| compound | space group | case | experiment | theory | remark | result |
|---|---|---|---|---|---|---|
| BaSr2Mg3O6 | C2 | - | - | HSEsol | - | speed of sound (longitudinal, polycrystalline) 5.889 km s⁻¹; polycrystalline shear wave velocity 3.109 km s⁻¹; Debye temperature from elastic constants 415.8 K |
| SrAuAs | P63/mmc | (11-20) surface, 4.5 Å film | - | HISS | - | electron affinity (EA) 2.76 eV |
| PbGeSn₂Se₃Te | Amm2, orthorhombic | - | - | r²SCAN | - | average electron effective mass 0.25 m0 |
| In₃RuY₂ | P6₃/mmc, hexagonal | neutral interstitial ruthenium, 36-atom cell | - | GGA-PBEsol | - | density of states within about 0.4 eV of the Fermi energy 0.593 states/eV per atom |
| Al₂Sr₃O₆ | I4/mmm, tetragonal | (101) surface, 11.0 Å film | bulk Al2Sr3O6 (Pa-3): band gap 6.3 eV | HSE | - | calculated smallest valence-to-conduction band gap at the same k-point 4.384 eV |
| Pd₆SiSb₂ | P6̄2m, hexagonal | (101̄0) surface, 18.1 Å film | - | MVS | - | E_vac − E_F 4.76 eV |
| Pd₂LaBaSb₂ | P3̄m1, trigonal | (112̄0) surface, 6.8 Å film | - | r²SCAN+SOC | - | density of states within about 0.2 eV of the Fermi energy 0.818 states/eV per atom |
| W₂NbS₃Se₃ | P3m1, trigonal | antimony at the niobium position, 1 in 4 | - | HSE06+D3(BJ) | - | energy of substitution 4.86 eV |
| In₂NiTe₄ | I4̄, tetragonal | neutral tellurium on the indium site (site 1 of 2), 35-atom cell, from the pure elements | - | AM05 | doubtful: it includes the strain energy of another functional's geometry | formation enthalpy 1.15 eV |
| hexagonal-diamond Ge | P63/mmc | Fe substituting for Ge, 1 in 48 | - | sX-LDA | doubtful | calculated max. energy gap near E_F 0.652 eV; calculated highest occupied to lowest unoccupied eigenvalue gap 0.351 eV |
| SnTiZr₂S₈ | P2/m, monoclinic | arsenic at the sulfur position (site 2 of 4), 1 in 16 | - | r²SCAN-L | doubtful: it includes the strain energy of another functional's geometry | energy of substitution 2.76 eV |
| Pb₅Mg₂S₄Se₃ | R3m, rhombohedral | - | - | HSEsol | - | calculated max. energy gap near E_F 0.730 eV; calculated highest occupied to lowest unoccupied eigenvalue gap 0.730 eV |